At the PET-OMat-S (machine-learned potential) level, CoGe4Ir2Pd in Pm, #6 shows a volume of 16 Å³ per atom.